DFT results

Compound & Symmetry & Method & Result \\
\hline
ordered RaMg2Se1.5S1.5 & C2, No. 5 & revM06 & computed band gap Eg 4.26 eV \\
ZrTi2Ru3 & P4/mmm & AM05 & enthalpy of formation -0.69 eV per atom \\